Calculated properties

Crystal	Case	Method	Remark	Homogeneous-switching coercive field from the path's steepest slope, forward [MV/cm]	Intrinsic coercive field from the maximum slope of the switching path, backward [MV/cm]
polar orthorhombic (Pca21) ZrO2 with Mg on 3.12% of the cation sites and compensating vacancies on 1.56% of the O sites	(001) film at -1% biaxial strain, one quasi-random Zr31MgO63 cell, uniform polarization reversal with oxygen crossing the cation planes, through Pbcm	r²SCAN	the same calculation in r2SCAN+rVV10 missed its lab check; real films switch at far lower fields	14.4	14.4
Gd,F-codoped polar orthorhombic ZrO2 (Pca2₁) with Gd on 3.12% of cation sites and F on 1.56% of anion sites	cell relaxed to zero stress, single Zr31GdO63F SQS, all units switched together via the tetragonal structure	r2SCAN+rVV10	this method missed its lab check; real films switch at far lower fields	10.2	10.2
Zr-doped o-HfO2 (Pca2₁) at 50% of the cation sites, with the dopants layered in successive adjacent cation planes perpendicular to a	Hf16Zr16O64 simulation cell under stress-free conditions, homogeneous 180° switching with the roles of the ferroelectric and spacer layers reversed	LDA	the same calculation in r2SCAN+rVV10 missed its lab check; another path to the same state is lower; real films switch at far lower fields	21.8	22.1
wurtzite AlN doped with 25% Y on the cation sites, with the dopants aligned in continuous columns along the c axis	no applied stress, Al36Y12N48 supercell, polarization reversed uniformly by way of the layered hexagonal phase	r2SCAN+rVV10	this method missed its lab check; real films switch at far lower fields	32.5	32.5
Pca2₁ Hf0.5Zr0.5O2 with 6.25% Al on cation sites, compensated by vacancies on 1.56% of O sites	+1% biaxially strained (111) film, disorder represented by a single Hf15Zr15Al2O63 SQS, concerted polarization flip, polar and spacer layers exchanging roles	r2SCAN+rVV10	this method missed its lab check; another path to the same state is lower; real films switch at far lower fields	11.2	7.9
Pca2₁ ZrO2 with 3.12% Sr on cation sites, compensated by vacancies on 1.56% of O sites	(111) layer under equibiaxial strain of +1%, one Zr31SrO63 special quasi-random cell, domain-wall-free polarization reversal through the tetragonal phase	PBEsol	the same calculation in r2SCAN+rVV10 missed its lab check; real films switch at far lower fields	7.6	4.0
wurtzite ZnO with Mg on 50% of the cation sites, with the dopants filling whole columns along c	stress-free, Zn24Mg24O48 cell, uniform polarization reversal through the layered hexagonal structure	r²SCAN	the same calculation in r2SCAN+rVV10 missed its lab check; real films switch at far lower fields	11.6	11.7
Pca2₁ Hf0.5Zr0.5O2 with 3.12% Ca on cation sites, compensated by vacancies on 1.56% of O sites	(001) layer under equibiaxial strain of +2%, one Zr16Hf15CaO63 special quasi-random cell, domain-wall-free polarization reversal through the tetragonal phase	r2SCAN+rVV10	this method missed its lab check; the tetragonal structure is no minimum here, so the path may pass by others; real films switch at far lower fields	10.0	8.2
polar orthorhombic (Pca21) HfO2 with Ba on 3.12% of the cation sites and compensating vacancies on 1.56% of the O sites	(111) film at +2% biaxial strain, one quasi-random Hf31BaO63 cell, uniform polarization reversal with oxygen crossing the cation planes, through Pbcm	PBEsol	the same calculation in r2SCAN+rVV10 missed its lab check; real films switch at far lower fields	20.1	17.6
wurtzite GaN alloyed with Sc at 50% of the cation sites	film orientation (0001), biaxial strain 0%, one Ga24Sc24N48 SQS, switching path: uniform, via layered hexagonal	PBEsol	the same calculation in r2SCAN+rVV10 missed its lab check; real films switch at far lower fields	14.3	14.1
Sc,F-codoped polar orthorhombic HfO2 (Pca2₁) with Sc on 6.25% of cation sites and F on 3.12% of anion sites	stress-free cell, one SQS of composition Hf30Sc2O62F2, uniform +P to -P reversal, polar ↔ spacer layers	r²SCAN	the same calculation in r2SCAN+rVV10 missed its lab check; another path to the same state is lower; real films switch at far lower fields	18.5	17.7
Zr-substituted Pca2₁ HfO2, 50% of cation sites	stress-free cell, one SQS of composition Hf16Zr16O64, uniform +P to -P reversal, polar ↔ spacer layers	PBEsol	the same calculation in r2SCAN+rVV10 missed its lab check; another path to the same state is lower; real films switch at far lower fields	17.1	16.9